{"compound": "BNB_ads on iridium (111)", "method": "rev-vdW-DF2", "shortest bond from adsorbate B to surface Ir [Å]": 2.13, "shortest bond from adsorbate N to surface Ir [Å]": 2.20, "B-N bond length within the adsorbate [Å]": 1.42}